DFT results

BaLaNiSbO6 (No. 8) by DFT-PBEsol → volume 12.9 Å³/atom
Ti2Cu3 (No. 129) by DFT (LDA) → net magnetic moment 0.00 μB/atom